First-principles data

| crystal | symmetry | functional | result |
|---|---|---|---|
| LaPd2 | No. 191 | r²SCAN | electrons per atom (filled shells, La 5d) 1.8; band centre from the Fermi level (filled shells, La 5d) -2.59 eV; electrons per atom (filled shells, La 4f) 0.2; band centre from the Fermi level (filled shells, La 4f) -2.25 eV; electrons per atom (filled shells, Pd 4d) 9.3; band centre from the Fermi level (filled shells, Pd 4d) -2.91 eV |
| BaVAs2O8 | No. 14 | r2SCAN+U | electrons per atom (filled shells, As 4p) 1.2; band centre from the valence band top (filled shells, As 4p) -6.06 eV; electrons per atom (filled shells, O 2p) 5.0; band centre from the valence band top (filled shells, O 2p) -3.71 eV |